DFT results

Formula	Space group	System	Method	Remark	Result
clean Ru(0001)	-	reaction PhSH → S* + C6H5* + H* (in which further bonds part too; PhSH = benzenethiol), 1.01 nm² cell, gas at 10 Pa	transition-state theory on rev-vdW-DF2//r²SCAN+rVV10	this method missed its lab check on sticking probabilities; with estimated vibrations	log10 of the forward rate constant from the adsorbed state (s⁻¹) at 250 °C 7.4
4-atom Sn cluster on α-SiO2(101) (cristobalite) with a surface F density of 4.9 nm⁻²	-	lowest form found, unreacted with the surface	r²SCAN+rVV10	this method missed its lab check; the flat form isn't level	average adatom–adatom binding energy per atom of the cluster, isolated-adatom reference (positive = attractive) 2.09 eV; binding energy of one atom to the rest of the adsorbed cluster, relative to an isolated adatom (positive if bound) 3.23 eV; binding energy per atom relative to free atoms (positive = bound) 2.38 eV; energy to split into supported clusters of 2 and 2 atoms 3.84 eV
amorphous Al2O3 with 7.2 F/nm²	-	reaction Al* + 3 F* + Hhfac(g) → Al vacancy + AlF2(hfac)(g) + HF(g) at a top Al atom (originally bonded to 2 O and 2 F), 1.11 nm² cell	RPBE//r²SCAN+rVV10	r2SCAN+rVV10 missed its lab check on which materials etch; one patch of a glass that a learned potential made; the surface is metastable, as it has a lower form	overall reaction energy per atom removed 1.10 eV
wurtzite Al0.67Sc0.33N with Zn on 8.33% of the cation sites and Hf on 8.33% of the cation sites	-	stress-free, one quasi-random Al24Sc16Hf4Zn4N48 cell	LDA	-	vL along c at constant D 7.01 km/s
solid Nb(C7H7)(C5H4Me) (C7H7 has SMILES C1=CC=C[CH-]C=C1)	-	molecular crystal, space group P21/c, 4 formula units per primitive cell, hypothetical packing copied from the Ta analogue	rev-vdW-DF2	this method missed its lab check on differences between like compounds; this functional's sublimation energies depend on the pseudopotentials	E_sub (no ZPE or thermal corrections) 104.4 kJ mol⁻¹; enthalpy of sublimation at 298 K, estimated as the static sublimation energy minus 2RT 99.4 kJ mol⁻¹; negative of the intermolecular lattice energy 105.6 kJ mol⁻¹; energy change upon gas-phase geometry optimization of a molecule extracted from the crystal -1.2 kJ mol⁻¹
loss of one H atom from adsorbed SiHCl to the surface, forming SiCl* and H*, on Si-terminated MoSi2(112) in the tetragonal phase	-	-	rev-vdW-DF2	the barrier may be too low, as DFT didn't follow the whole path	Si-H bond length in the transition state (breaking bond) 1.98 Å; absolute value of the transition-state imaginary frequency, frozen slab 425 cm^-1; transition-state net Bader charge of the adsorbate -0.33 e; ΔZPE‡ (forward) -0.06 eV
CCCCC* → CCCC* + C* reaction on aluminum-terminated θ-CuAl2(001)	-	-	RPBE//rev-vdW-DF2	the surface itself rearranges	intrinsic activation energy of the surface step, from the adsorbed reactant 1.91 eV
bixbyite indium sesquioxide	Ia-3	tantalum atom occupying an indium lattice site, charge +2, on the In site with 6 O at 2.13 to 2.23 Å	r²SCAN	such values missed their lab check	O 1s binding-energy shift from the defect-free crystal in the initial-state approximation (average of 4 atoms 2.0 Å from the defect center) 1.21 eV; O 1s binding-energy shift from the defect-free crystal in the initial-state approximation (average of 2 atoms 2.1 Å from the defect center) 0.99 eV; O 1s binding-energy shift from the defect-free crystal in the initial-state approximation (average of 2 atoms 3.8 Å from the defect center) 0.75 eV